Simulation summary

Compound  Symmetry  Method  Lattice parameter along the a axis [Å]  Unit cell dimension b [Å]  Cell length c [Å]  β (conventional cell) [deg]
monoclinic Gd2Ni5Si4  C2/m  PBE+U  11.55  3.825  8.569  118.5